{"formula": "CdIn2O4", "sg": "I41/amd, tetragonal", "case": "Cr substituting for Cd, 1/4 substitution", "xc": "BEEF-vdW", "remark": "doubtful: the moment doesn't fit the electron count, so bands are partly filled on this k-mesh", "net spin moment of the cell [μB]": 3.778, "largest spin moment on one atom [μB]": 3.407}
{"formula": "Sc3HfSn2C2", "sg": "P3m1, trigonal", "xc": "PET-MAD-S 1.6 (machine-learned potential)", "bulk modulus [GPa]": 94}
{"formula": "KMnCl3", "sg": "I4/mcm, tetragonal", "case": "Br substituting for Cl (2-fold site), 1/24 substitution", "xc": "r2SCAN meta-GGA", "net spin moment of the cell [μB]": 0.000, "largest spin moment on one atom [μB]": 4.508}
{"formula": "rhombohedral CdSnO3", "case": "Al substituting for Cd, 1/8 substitution", "xc": "DFT-LDA", "calculated widest gap near the Fermi level [eV]": 0.897, "calculated gap between filled and empty levels [eV]": 0.000, "expt.": "undoped CdSnO3 (ilmenite, R-3): band gap 3.07 eV"}
{"formula": "Nb3WMo2", "sg": "Imma, orthorhombic", "xc": "r2SCAN meta-GGA", "volume [Å³ per atom]": 16.7}
{"formula": "Y6GaTe5 (0 1 0)", "sg": "C2/m, monoclinic", "case": "19.2 Å thick film", "xc": "r2SCAN+D3(BJ)-ATM", "surface energy [J/m²]": 0.82}
{"formula": "Ir3Si", "sg": "I4/mcm, tetragonal", "case": "Zn substituting for Si, 1/8 substitution", "xc": "rev-vdW-DF2", "density of states within about 0.4 eV of the Fermi level [states/eV per atom]": 0.694}
{"formula": "In2AlNP2", "sg": "P1, triclinic", "case": "C substituting for N (next to 4 In), 1/4 substitution", "xc": "r2SCAN meta-GGA", "lattice constant a [Å]": 3.808, "lattice constant b [Å]": 6.812, "lattice constant c [Å]": 10.15, "mean distance from the doped site to its 4 nearest neighbours [Å]": 2.209, "change in volume per atom [%]": 0.127}
{"formula": "WFe2Ni (1 0 0)", "sg": "I-4m2, tetragonal", "case": "7.2 Å thick film", "xc": "r2SCAN+rVV10", "magnetic moment [μB per atom]": 1.09}
{"formula": "InGa2Al5N8", "sg": "P-4m2, tetragonal", "xc": "LAK", "calculated widest gap near the Fermi level [eV]": 3.404, "calculated gap between filled and empty levels [eV]": 3.404}
{"formula": "Ba2Mg6Ge3", "sg": "P31m, trigonal", "case": "Ga substituting for Ge, 1/9 substitution", "xc": "r2SCAN meta-GGA", "substitution energy [eV]": 0.62}
{"formula": "Zr2Ta2MoC5", "sg": "C2/m", "case": "neutral Mo-on-Ta antisite, 30-atom cell", "xc": "DFT (PBEsol)", "density of states within about 0.4 eV of the Fermi level [states/eV per atom]": 0.301}
{"formula": "LaIr2SnGe", "sg": "Cmme, orthorhombic", "case": "Co substituting for Ir (5-fold site), 1/12 substitution", "xc": "r2SCAN meta-GGA", "lattice constant a [Å]": 6.229, "lattice constant b [Å]": 6.247, "lattice constant c [Å]": 10.39, "mean distance from the doped site to its 5 nearest neighbours [Å]": 2.392, "change in volume per atom [%]": -1.106}
{"formula": "Cd2Hg5Te7", "sg": "I-4m2, tetragonal", "case": "neutral Cd-site vacancy, 28-site supercell", "xc": "TM", "remark": "doubtful: the moment doesn't fit the electron count, so bands are partly filled on this k-mesh", "net spin moment of the cell [μB]": 0.587, "largest spin moment on one atom [μB]": 0.067}
{"formula": "B2 RuAl", "sg": "Pm-3m, cubic", "case": "Li substituting for Al, 1/16 substitution", "xc": "r2SCAN+SOC", "density of states within about 0.4 eV of the Fermi level [states/eV per atom]": 0.795}
{"formula": "BaFeO6I", "sg": "P312", "case": "(11-20) surface, 5.2 Å film", "xc": "HSE12s", "remark": "not the ground state", "ionization energy [eV]": 7.44}